r2SCAN predicts that orthorhombic titanium tantalum carbide (Ti3TaC3) (Cmcm) ((010)-plane biaxial strain: +0.8%) has a V/N of 11.7 Å³/atom.
MACE-MPA-0 (machine-learned potential) gives BaCaTaNbO6 (F-43m) (+1% uniaxial strain along [001]) a V/N of 13.7 Å³/atom.
optB88-vdW gives triclinic intermetallic Mg3Y2CuAu (P1) (remark: doubtful: it includes the strain energy of another functional's geometry) a relative energy E_rel (reference: Amm2 ordering) of 0.307 meV/atom.
PBEsol predicts that rhombohedral calcium bismuth hafnium oxide (CaBi2HfO6) (R3) has a bulk elastic modulus of 98 GPa.